In the lab, Nb (Im-3m) shows a resistivity of 15.2 μΩ cm (bcc, 293 K). With PBEsol, we obtain for Nb a room-temperature resistivity of 16.4 μΩ cm.